Computed values

With DFT-PBEsol, we obtain for a (11$\bar{2}$0) slab of CrTiC$_2$ in R$\bar{3}$m (8.8 Å thick film) (remark: doubtful) a work function φ of 4.46 eV. Calculations on the (110) surface of SnIrO4 in I41md (6.9 Å film) with DFT-PBE yield a work function φ of 6.33 eV. With rVV10, we obtain for a (110) film of GaBi (about 13 Å thick) a work function φ of 4.29 eV. With DFT-PBE, we obtain for a sheet of SnVS$_3$Se in P2$_1$/m (1 ML) a work function φ of 5.68 eV.